Simulation summary

Task: estimate the HSE06 result for C on O's site near the interface of amorphous HfO2 on amorphous In2O3 (6.4 Å into the amorphous In2O3 from interface 1) (remark: one site in one model; one charge is only metastable; includes a wider rearrangement of the stack; an unsure charge correction; its depth differs with its charge; this method missed its lab check).
Answer: ε(+6/+5) − E_VBM, a-In2O3 5.41 eV and ε(+6/+4) − E_VBM, a-In2O3 3.34 eV